Formula; Space group; Case; Functional; Result
tetragonal Zr4N2O5; I4cm, No. 108; +2% equibiaxial strain in (110); DFT-PBEsol; "elastic strain energy 11.11 meV per atom; average in-plane stress (tensile positive) 7.385 GPa"
monoclinic CoGe2; C2/m, No. 12; +3% equibiaxial strain in (001); DFT (r2SCAN); volume 15 A^3/atom
rhombohedral Sc3Ag3CrSe8; R-3m, No. 166; -; PET-OMat-S (machine-learned potential); volume 23 A^3/atom
rhombohedral Pd2CuSn4; R-3m, No. 166; +2% equibiaxial strain in (11-20); PET-MAD-S 1.6 (machine-learned potential); "elastic strain energy 4.380 meV per atom; average in-plane stress (tensile positive) 1.646 GPa"